Simulation summary

When the (100) surface of SrPd2P2 (I4/mmm) (8.4 Å film) is calculated with r²SCAN (remark: doubtful), the D(E) averaged from about 0.2 eV below to about 0.2 eV above EF is 0.399 states/eV per atom.

When orthorhombic Sn3GeSi2 (Imm2) is calculated with GGA-PBE (remark: doubtful), the D(E) averaged from about 0.2 eV below to about 0.2 eV above EF is 0.066 states/eV per atom.

We ran GGA-PBE on PdNiGe2 (P21/m) and found that its D(E) averaged from about 0.2 eV below to about 0.2 eV above EF is 0.349 states/eV per atom.

When tetragonal CuSnO2 (P4mm) is calculated with PBE+D3(BJ), the D(E) averaged from about 0.2 eV below to about 0.2 eV above EF is 0.460 states/eV per atom and the average vF is 3.193 10⁵ m/s.

When rocksalt zirconium mononitride(001) surface (thickness t = 6.8 Å) is calculated with PW91, the D(E) averaged from about 0.2 eV below to about 0.2 eV above EF is 0.329 states/eV per atom.

We ran GGA-PBEsol on a (110) film of ZrSi2 (about 7 Å thick) (remark: doubtful) and found that its D(E) averaged from about 0.2 eV below to about 0.2 eV above EF is 0.404 states/eV per atom.

We ran vdW-DF-cx on tetragonal HfWO4(100) surface (I-4m2) (thickness t = 8.1 Å) and found that its D(E) averaged from about 0.2 eV below to about 0.2 eV above EF is 0.478 states/eV per atom.

When orthorhombic ZrTi4N5(001) surface (Immm) (thickness t = 22.8 Å) is calculated with GGA-PBEsol, the D(E) averaged from about 0.2 eV below to about 0.2 eV above EF is 0.438 states/eV per atom.

When orthorhombic AuAg(010) surface (Pmmn) (thickness t = 6.1 Å) is calculated with GGA-PBE, the D(E) averaged from about 0.2 eV below to about 0.2 eV above EF is 0.351 states/eV per atom.

We ran GGA-PBE on orthorhombic titanium monosilicide (Cmmm) and found that its D(E) averaged from about 0.2 eV below to about 0.2 eV above EF is 0.562 states/eV per atom and its average vF is 4.627 10⁵ m/s.

When an ultrathin sheet of trigonal ZrSeTe (P-3m1) (layer count 1) is calculated with DFT-LDA, the D(E) averaged from about 0.2 eV below to about 0.2 eV above EF is 0.259 states/eV per atom.

We ran DFT-LDA on a slab cut parallel to the (0001) plane of scandium(III) oxide (≈7 Å thick, O → Se substitution at the outermost O sites) and found that its D(E) averaged from about 0.2 eV below to about 0.2 eV above EF is 0.667 states/eV per atom.

We ran DFT-LDA on cubic CrFeCoZn(110) surface (F-43m) (thickness t = 6.1 Å) and found that its D(E) averaged from about 0.2 eV below to about 0.2 eV above EF is 1.174 states/eV per atom, its near-EF spin polarization is -3.16 % and its largest atomic spin magnetic moment is 3.368 μB.

When monoclinic In4GaTe5(100) surface (C2/m) (thickness t = 6.2 Å) is calculated with r²SCAN (remark: doubtful), the D(E) averaged from about 0.2 eV below to about 0.2 eV above EF is 0.170 states/eV per atom.

When orthorhombic Ir2Co3(001) surface (Immm) (thickness t = 12.9 Å) is calculated with BLYP, the D(E) averaged from about 0.2 eV below to about 0.2 eV above EF is 1.479 states/eV per atom, the near-EF spin polarization is -27.32 % and the largest atomic spin magnetic moment is 1.672 μB.

When rocksalt indium(III) nitride(001) surface (Fm-3m) (thickness t = 13.9 Å) is calculated with revPBE+D3(BJ) (remark: doubtful), the D(E) averaged from about 0.2 eV below to about 0.2 eV above EF is 0.047 states/eV per atom.

When orthorhombic Ti3WCN(010) surface (Imm2) (thickness t = 4.3 Å) is calculated with r2SCAN+SOC, the D(E) averaged from about 0.2 eV below to about 0.2 eV above EF is 0.709 states/eV per atom.

We ran WC on orthorhombic CrCS (Pmn21) (remark: doubtful: the cell's symmetry or starting geometry may have kept it from a lower structure) and found that its D(E) averaged from about 0.2 eV below to about 0.2 eV above EF is 0.638 states/eV per atom.

We ran r²SCAN on orthorhombic TiGeSi(110) surface (F222) (thickness t = 6.3 Å) and found that its D(E) averaged from about 0.2 eV below to about 0.2 eV above EF is 0.426 states/eV per atom.

We ran revPBE on cubic SrMg (Pm-3m) and found that its D(E) averaged from about 0.2 eV below to about 0.2 eV above EF is 0.915 states/eV per atom and its average vF is 4.765 10⁵ m/s.

When the (11-20) surface of AlNbN2 (R-3m) (8.7 Å film) is calculated with r2SCAN+rVV10, the D(E) averaged from about 0.2 eV below to about 0.2 eV above EF is 0.157 states/eV per atom.

When orthorhombic Fe2CoNiB2 (Fmm2) is calculated with GGA-PBEsol, the D(E) averaged from about 0.2 eV below to about 0.2 eV above EF is 0.947 states/eV per atom, the near-EF spin polarization is -37.72 % and the largest atomic spin magnetic moment is 1.859 μB.

We ran DFT-LDA on tetragonal CaNi2As2 (I4/mmm) and found that its D(E) averaged from about 0.2 eV below to about 0.2 eV above EF is 0.475 states/eV per atom.

We ran rev-vdW-DF2 on rhombohedral HfZrCN(11-20) surface (R3m) (thickness t = 6.5 Å) and found that its D(E) averaged from about 0.2 eV below to about 0.2 eV above EF is 0.481 states/eV per atom.